First-principles data

At the r2SCAN+rVV10 level, PbCu2SiS4 [P3221] shows a volume of 19.7 Å3/atom.

At the r2SCANh level, kesterite Ag2ZnSiSe4 shows a net spin moment of 0.00 μ_B/atom.

At the G0W0@r2SCAN (with r2SCAN's spin-orbit coupling added) level, rhombohedral Hg3In2Se3S3 [R3] shows a computed direct QP gap (G₀W₀+SOC) of 1.16 eV and a lowest direct bandgap relative to the fundamental bandgap (one-shot GW with spin-orbit interaction) of 0.00 eV.

According to r2SCAN+rVV10, trigonal AlGeSe3 [P-31m] has a B0 of 36 GPa.